Within GGA-PBE, W3MoTe2Se6 (Pm) (remark: doubtful: it includes the strain energy of another functional's geometry) is found to have an alloy formation enthalpy from the Pm parent compounds W₃MoTe₈ and W₃MoSe₈ of -12.63 meV per atom.